optB88-vdW//rev-vdW-DF2 run on the reaction CO* → C* + O* on Sc/Si-terminated ScSi(010) (axes c < a < b) (remark: the same calculation in rev-vdW-DF2 missed its lab check; the program warned about an electronic state) finished: activation barrier relative to the adsorbed reactant = 0.56 eV, transition-state energy relative to the gas-phase reactant = -1.13 eV
PBEsol on r2SCAN geometries run on Mg substituted at the Ti position in non-crystalline Ti42Si8N50, site average (remark: not checked against measurements; a learned potential made the glass; some hops don't start from their lowest state; sites were chosen for an easy hop of the host's atom) finished: energy barrier for hopping into an adjacent Ti vacancy = 0.52 eV
PBEsol on HSE06 geometries run on diamond cubic Si [Fd-3m], vacancy of Si next to interstitial H, charge -1, spin 1, about C3v symmetry, nucleus: Si with 3 Si at 2.34 to 2.37 Å, with the most spin, mean of 3 alike (remark: the ground state is unsure; the isotropic part lacks core polarization) finished: ²⁹Si isotropic hyperfine coupling constant = -190 MHz, ²⁹Si dipolar hyperfine coupling T (A∥ = a_iso + 2T) = -14.4 MHz
RPBE run on the asymmetric 34.3° tilt grain boundary about [110], (-6 6 5)/(1 -1 -3) in bcc Mo (remark: not checked against measurements) finished: grain boundary energy = 1.96 J/m2
LAK ΔSCF on r2SCAN geometries run on amorphous InGaZnO4 (a-InGaZnO4), defect-free, melt-quenched sample 5 (remark: such values missed their lab check; a learned potential made the glass) finished: avg. O 1s − In 3d BE separation shift (sample minus In2O3 crystal) = 0.12 eV, offset of the mean oxygen 1s minus gallium 2p binding-energy difference from the crystalline beta-Ga2O3 value = -0.18 eV, avg. O 1s − Zn 2p BE separation shift (sample minus ZnO crystal) = -0.31 eV
DD-r2SCAN run on wurtzite GaN [P63mc], interstitial O, net spin 1 μB at charge +1 and 0 μB at charge 0 (remark: the same atoms are lower as another defect) finished: configuration coordinate displacement ΔQ for the +1/0 transition = 3.52 amu^½ Å, ΔR_max between charge states +1 and 0 = 0.41 Å
DFT-PBEsol run on (Y,Ti):ZrO2, tetragonal P42/nmc, 6.25% Y plus 3.12% Ti cation-site substitution with compensating vacancies on 1.56% of O sites, fully relaxed, single Zr29Y2TiO63 SQS (remark: not checked against measurements) finished: shortest lattice parameter of the pseudocubic cell = 5.086 Å, intermediate axis length of the pseudocubic unit cell = 5.086 Å, pseudocubic long-axis length = 5.150 Å
ωB97M-V//r2SCAN+rVV10 run on ZnEt2 adsorbed on amorphous HfO2 with 6.7 F per nm², non-dissociative adsorption, θ = 0.84 nm⁻² (remark: not checked against measurements; one small patch, and a learned potential made the glass; the surface is metastable, as it has a lower form; a bond of the surface opens) finished: binding energy to the surface (negative if bound) = -1.15 eV
r2SCAN+rVV10//rev-vdW-DF2 run on the reaction Ru(C6H6)(chd)(g) + 24 O3(g) → Ru(s) + 12 CO2(g) + 7 H2(g) + 24 O2(g), chd: 1,3-cyclohexadiene (remark: this method missed its lab check, putting depositions too far uphill) finished: ZPE-uncorrected reaction energy (electronic energies only) = -90.46 eV, ΔG at 200 °C with each gas at 1 bar = -103.04 eV, ΔG at 300 °C with each gas at 1 bar = -105.50 eV, ΔG at 400 °C with each gas at 1 bar = -107.93 eV
hybrid DFT (HSE06) run on beta-Si3N4 [P63/m], Sb on N's site, on the N site with 3 Si neighbours at a mean 1.74 Å, net spin 1 μB at charge +1 and 0 μB at charge 0 (remark: it has rearranged away from the named sites; one charge is never the lowest (negative U)) finished: configuration coordinate displacement ΔQ for the +1/0 transition = 2.42 amu^½ Å, ΔR_max between charge states +1 and 0 = 0.35 Å
ωB97M-V//r2SCAN+rVV10 run on α-cristobalite SiO2(101) with 4.9 ≡Si-OH per nm² (one OH per surface Si bearing it), etch step (*O)2SiF2 + HF(g) + HF(g) → (*O)SiF3 + *OH + HF(g) (HF breaking the Si-O back bond, with a second HF as the proton's relay; once the site has reacted with 1 HF), 1.63 nm^2 surface supercell (remark: r2SCAN+rVV10 missed its lab check on barriers; a higher saddle may lie on the way) finished: forward activation barrier starting from the adsorbed reactant = 1.49 eV, transition-state energy relative to the separated reactants = 0.26 eV, backward barrier from the adsorbed product state = 1.07 eV
PBE0-D3(BJ)/SMD//B3LYP-D4 run on aqueous cleavage of the Si-Si bond of SiF-Si across the dimer of a nine-atom cage cut from Si(100) and capped with H (a cluster model of silicon) by F⁻, extra explicit waters: 3, etchant: 1 M, mechanism: associative (remark: this method missed its lab check; the change with temperature is unreliable) finished: log10 of the pseudo-first-order Eyring rate constant per bond in s⁻¹ at 80 °C and 1 mol/L etchant = 3.4
r2SCAN+rVV10 run on amorphous Ta2O5 with 4.7 OH per nm², (2,4-dimethylpentadienyl)(ethylcyclopentadienyl)ruthenium adsorbed, 1.27 nm² cell (remark: not checked against measurements; one patch of a glass that a learned potential made; the slab has a lower form) finished: adsorption energy of the intact molecule, negative when bound = -1.47 eV
HSE06 on r2SCAN geometries run on amorphous In-Ga-Zn oxide (In:Ga:Zn = 2:2:1), O atom (bonded to 2 In, 1 Ga and 1 Zn; to 1 In, 1 Ga and 1 Zn without the defect; 3.31 Å from the defect) at interstitial H (charge -1; as a hydroxyl; nearest metals Zn at 2.5 Å, In at 2.7 Å, Zn at 2.7 Å, In at 3.0 Å and Ga at 3.1 Å) (remark: such values missed their lab check; a learned potential made the glass; metals trap two of the electrons, and in HSE06 such forms are almost never as stable as charge +1; the sign means little, as η is near 1) finished: C_Q(¹⁷O) = 3.87 MHz
DFT (r2SCAN) run on interstitial K atom in hydrogenated amorphous silicon containing 10 at.% hydrogen, total cell charge +1, mean over cells of the lowest-energy site (remark: this method missed its lab check; a learned potential made the glass) finished: nearest-neighbour distance from K = 2.45 Å
transition-state theory on rev-vdW-DF2//r2SCAN+rVV10 run on pristine C54-TiSi2(001), reaction MoO2Cl2 → MoOCl2* + O* at a full inhibitor layer of aniline (bound by aniline → C6H6N* + H*; 4.5 per nm²), 1.57 nm² supercell, gas pressure 10 Pa (remark: not checked against measurements; from a constrained structure, not a true saddle; the slab has a lower form; the top may be a constrained point on the way into the layer; with estimated vibrations) finished: log10 of the forward rate constant from the adsorbed state (s⁻¹) at 400 °C = 1.7